According to r²SCAN, a Zn atom (bonded to 4 O; 4.00 Å from the defect) at an O vacancy holding one H (charge -1; as H on metal; the missing O was bonded to 2 In and 1 Ga; nearest metals Ga at 1.9 Å, In at 2.0 Å, In at 3.1 Å, Zn at 3.1 Å and In at 3.8 Å) in amorphous InGaZnO4 of low density (4.75 g/cm³) (remark: not checked against measurements; a learned potential made the glass; it may ionize in a larger cell; metals trap two of the electrons, and in HSE06 such forms are almost never as stable as charge +1; without the cell's charged background, about 0.2 eV higher per unit of positive charge; with the core hole its sign may differ) has an initial-state Zn 1s binding-energy shift (relative to its element's mean in the defect-free film) of -0.66 eV and an initial-state Zn 1s binding-energy shift (relative to the same atom without the defect) of -0.69 eV.